Simulation summary

cubic SiC (3C, F-43m) with 3.12% of the carbon atoms replaced by manganese (1.5×10²¹ cm⁻³), periodic array of neutral dopants, undoped r2SCAN lattice, site symmetry m, no SOC
functional: TASK on r2SCAN geometries
remark: not checked against measurements; another form is close in energy, and other methods may prefer it
share of the conduction band edge on Mn: 23 %
spin splitting of the conduction band edge (minority minus majority): 0.006 eV